With LAK on r²SCAN geometries, we obtain for InAs (F-43m) with Al on 3.12% of the In sites (5.6×10²⁰ cm⁻³) (periodic array of neutral dopants, at the undoped r2SCAN+rVV10 lattice, no spin-orbit coupling) (remark: not checked against measurements) a doped-to-undoped conduction band velocity ratio at the filling level for one electron per dopant, corrected for supercell band folding of 0.99, a Bloch spectral weight of the unfolded CB where E$_F$ would lie if each dopant donated one electron of 98 %, an Al character of the conduction band at the Fermi level corresponding to one electron per dopant of 1.0 % and a host CB weight on the substitution site before doping (at E$_F$ for one electron per dopant) of 1.9 %.
With BEEF-vdW on rev-vdW-DF2 geometries, we obtain for an ordered monolayer of the carboxylic acid C8H8O2 (R-COOH → RCOO* + H*, R = benzyl, H* on a surface anion) on bare monoclinic ZrO$_2$($\bar{1}$11) substrate (coverage 2.25 molecules nm⁻², 1 per surface cell) (remark: this kind of calculation missed its lab check; such changes were mostly too negative) a ΔWF upon coating (vacuum-level offset, band bending not included) of -1.06 eV.
With r²SCAN+rVV10, we obtain for the reaction O-H* + O-Zr(NMe2)3* → (O)2Zr(NMe2)2* + HNMe2 (later ligand exchange; following O-H* + Zr(NMe2)4 → O-Zr(NMe2)3* + HNMe2; the grafted Zr is bonded to two O of the surface) on hydroxylated monoclinic HfO$_2$($\bar{1}$11) with 2.3 terminal and 2.3 bridging OH/nm² (surface supercell of 1.31 nm²) a net charge of the reacting O atom from Bader analysis of the transition state of -1.32 e, a net charge of the reacting H atom from Bader analysis of the transition state of 0.57 e, a net charge of the reacting Zr atom from Bader analysis of the transition state of 2.45 e and a net charge of the reacting N atom from Bader analysis of the transition state of -1.20 e.
With optB86b-vdW on r²SCAN geometries, we obtain for a Be$_\text{Si}$ center in TiSi$_2$ (Fddd) (remark: not checked against measurements) a Be impurity formation energy, referenced to bulk Be and bulk Si of 1.11 eV.